Calculated properties

C₂₀H₂₀MnN₂O₈ (P1̄, #2)
functional: r2SCAN+rVV10
bulk modulus B0: 22 GPa

CuZr5S10 (P1)
functional: r2SCAN
bulk modulus B0: 43 GPa

Zn₃As₂O₆ (Pbam, #55)
functional: r2SCAN
bulk modulus B0: 54 GPa

YCo₂AlC (Cmcm, #63)
functional: r2SCAN
bulk modulus B0: 149 GPa

La₃InSe₆ (Cmc2₁, #36)
functional: r2SCAN+rVV10
bulk modulus B0: 52 GPa

Ca₂IrZn₃ (P6₃/mmc, #194)
functional: r2SCAN
bulk modulus B0: 76 GPa

Ca₂RuP₄ (Pbca, #61)
functional: r2SCAN
bulk modulus B0: 90 GPa

HfTi₂CuN (P4/mmm, #123)
functional: r2SCAN
bulk modulus B0: 173 GPa

WCl₄ (P1̄, #2)
functional: r2SCAN+U+rVV10
bulk modulus B0: 18 GPa

Sr₂NiCu (P6₃/mmc, #194)
functional: r2SCAN+rVV10
bulk modulus B0: 28 GPa

Cs₃B₆H₁₂Se₄Br (P6₃mc, #186)
functional: r2SCAN
bulk modulus B0: 12 GPa

CsCeSiSe₄ (P2₁2₁2₁, #19)
functional: r2SCAN+rVV10
bulk modulus B0: 22 GPa

LaRh5Sb2 (Immm)
functional: r2SCAN
bulk modulus B0: 156 GPa

BaSm2S4 (Pnma)
functional: r2SCAN+rVV10
bulk modulus B0: 55 GPa

Y7Pd2Se2 (Imm2)
functional: r2SCAN
bulk modulus B0: 63 GPa

SrPt4Au8 (I4/mmm)
functional: r2SCAN
bulk modulus B0: 140 GPa

Ti₄MoSe₄ (I4/m, #87)
functional: r2SCAN
bulk modulus B0: 95 GPa

Na₂ReBr₆ (R3̄, #148)
functional: r2SCAN+rVV10
bulk modulus B0: 15 GPa

RhIrPd (P3̄m1, #164)
functional: r2SCAN
bulk modulus B0: 269 GPa

HfZr₃C₂Se₂ (P3m1, #156)
functional: r2SCAN
bulk modulus B0: 161 GPa

Y₄MnSe₇ (Cm, #8)
functional: r2SCAN+rVV10
bulk modulus B0: 68 GPa

La3RhO6 (R-3)
functional: r2SCAN
bulk modulus B0: 126 GPa

A15 Zr₃Sn
functional: r2SCAN
bulk modulus B0: 106 GPa

CaSmCuO₃Cl (P4/nmm, #129)
functional: r2SCAN
bulk modulus B0: 82 GPa